Formula & Symmetry & Case & Functional & Remark & Workfunction [eV] & measured \\
\hline
(001) orthorhombic PdAg$_2$ surface & Pnma & 9.1 Å film & optB88-vdW & doubtful & 4.80 & - \\
(10$\bar{1}$1) rhombohedral W$_6$Ni$_7$ surface & R$\bar{3}$m & 4.0 Å film & HSE06 & - & 4.57 & - \\
(001) tetragonal Au$_6$CuIn$_2$ surface & P4$_2$/mnm & 4.0 Å film & HISS & doubtful & 3.99 & - \\
(100) tetragonal YRh$_2$GaSi surface & P4/nmm & 8.1 Å film & HISS & - & 4.06 & - \\
(100) tetragonal CaCuPtGe$_2$ surface & I$\bar{4}$m2 & 8.4 Å film & r2SCAN+SOC & - & 4.02 & - \\
FeCo5Al6 & Cmmm & (010) surface, 12.0 Å film & r2SCAN-L & - & 4.78 & - \\
(100) CaBe2Ge2-type SrPd$_2$Sb$_2$ surface & - & 11.6 Å film & optB88-vdW & - & 4.05 & - \\
(100) tetragonal LaIr$_2$B$_2$C surface & I4/mmm & 5.8 Å film & PBEsol & - & 4.31 & - \\
(100) monoclinic Y$_2$IrGe surface & P2$_1$/m & 10.7 Å film & optPBE-vdW & - & 3.76 & - \\
(101) tetragonal BaNiAuP surface & P4/nmm & 7.3 Å film & GAM & - & 3.57 & - \\
ZrCoC & P-62m & (10-10) surface, 15.4 Å film & HSE06 & doubtful: the cells may be in different spin or electronic states, so their differences needn't come from the stated change & 3.49 & - \\
rhombohedral Nb$_2$CSe$_2$ & R$\bar{3}$m & two-dimensional crystal, 3 layers & HSE06+D3(BJ) & doubtful: the differences between the cells may be largely numerical noise or rounding & 5.14 & - \\
(110) cubic MoFe$_2$Al surface & Fm$\bar{3}$m & 6.1 Å film & PBEsol & not the ground state & 4.75 & - \\
UTcC2 & Pnma & (001) surface, 5.5 Å film & HSE06 & - & 4.93 & - \\
(110) monoclinic Sr$_3$Al$_2$Ge$_4$ surface & C2/m & 11.8 Å film & optB88-vdW & doubtful: the differences between the cells may be largely numerical noise or rounding & 3.26 & - \\
NiAu$_2$In & - & film, in (100) orientation,, about 8 Å thick ({110} on the underlying tetragonal axes), with Ag for the outermost In & HSE06 & doubtful & 4.55 & - \\
AuBi$_2$As & - & film, in (11$\bar{2}$0) orientation,, about 10 Å thick (on the ordered crystal's own axes), with Cu for the outermost Au & LDA & - & 4.38 & - \\
MgSc3Ni2 & P4/mmm & (101) surface, 9.1 Å film & r2SCAN+rVV10 & - & 3.74 & - \\
Au2ZnAl2 & Pmmn & (010) surface, 4.3 Å film & HISS+SOC & - & 4.48 & - \\
Mo3Zn2N & P4132 & (001) surface, 10.1 Å film & HSE06 & - & 4.19 & - \\
TaPd2Cu & P4/mmm & (110) surface, 8.0 Å film & LDA & - & 4.88 & - \\
(11$\bar{2}$0) trigonal GdAl$_2$Si$_2$ surface & P$\bar{3}$m1 & 4.2 Å film & EV93 & - & 3.58 & - \\
(110) tetragonal CeC$_2$ surface & - & 13.1 Å film & MS1 & - & 2.43 & CeC2 (I4/mmm): work function 2.49 eV \\
PtTa2S2Se4 & - & sheet & HSE06 & - & 5.31 & - \\
(100) tetragonal LaZnRhGe$_2$ surface & I$\bar{4}$m2 & 8.3 Å film & PBEsol & - & 3.64 & - \\
(001) orthorhombic YbAuIn$_2$ surface & Cmcm & 11.3 Å film & PBEsol & - & 4.06 & - \\
(11$\bar{2}$0) hexagonal LaAuGe surface & P$\bar{6}$m2 & 4.4 Å film & PBEsol & - & 3.79 & - \\
(010) orthorhombic Ag$_7$Zn$_2$Ga$_2$ surface & Imm2 & 17.6 Å film & r2SCAN+SOC & - & 4.29 & - \\
(110) orthorhombic RuSn$_4$ surface & Ccce & 11.0 Å film & r²SCAN & - & 4.34 & - \\
(11$\bar{2}$0) hexagonal Zr$_4$GeC$_2$S surface & P$\bar{6}$m2 & 8.4 Å film & r²SCAN & - & 3.20 & - \\
(110) tetragonal RuIrCuAl surface & P4mm & 6.1 Å film & HISS+SOC & - & 4.89 & - \\
ZrZn2Sb & I-4m2 & (100) surface, 7.9 Å film & r²SCAN & - & 4.05 & - \\